First-principles data

tetragonal Mg2InBi2 in P4/mbm, #127 was studied in r2SCAN+rVV10, where its electrons per atom (filled shells, In 5s) equals 1.8, its band centre from the Fermi level (filled shells, In 5s) equals -4.45 eV, its electrons per atom (filled shells, In 5p) equals 1.6, its electrons per atom (filled shells, Bi 6s) equals 1.9, its band centre from the Fermi level (filled shells, Bi 6s) equals -11.04 eV and its electrons per atom (filled shells, Bi 6p) equals 4.0.

Within r2SCAN+U, monoclinic RaSrCrAmO6 in C2/c, #15 is found to have an effective density of valence states at 300 K of 3.1e+20 per cm³, a distance to the next valence band of its spin of 0.00 eV and a distance to the valence top of the other spin of 0.20 eV.

tetragonal Hg2CdZnS4 in I-42m, #121 was studied in DFT (r2SCAN), where its electron density of states mass equals 0.10 m_e, its effective density of conduction states at 300 K equals 7.9e+17 per cm³, its distance to the next conduction band equals 3.00 eV, its hole mass equals 0.72 m_e, its hole density of states mass equals 1.3 m_e and its effective density of valence states at 300 K equals 3.9e+19 per cm³.

Within DFT (r2SCAN), Ti5Ru in P4/mmm is found to have a log moment slope with log volume of 2.09 and a hydrostatic bulk modulus of 130 GPa.

cubic NaTl2MoF6 in Fm-3m, #225 was studied in r2SCAN+U, where its shear modulus equals 22.7 GPa, its Young's modulus equals 59.1 GPa, its Poisson ratio equals 0.30, its density equals 6.67 g/cm³, its hydrostatic bulk modulus equals 49.9 GPa and its universal anisotropy index equals 0.48. Experiment gives it a density of 6.45 g/cm³ (elpasolite, powder).

Within r2SCAN + spin-orbit coupling, monoclinic Na5SrNbP4 in Cc, #9 is found to have a valence spin splitting of 5 meV and a conduction spin splitting of 0.00 meV.

Ni4Rh3Ir2 in C2/m was studied in DFT (r2SCAN), where its volume equals 12.7 Å³/atom.

Within DFT (r2SCAN), tetragonal SrMg2Si in P4/nmm, #129 is found to have a nearest neighbours (Mg–Si) of 2.77 Å and a nearest neighbours (Sr–Si) of 3.30 Å.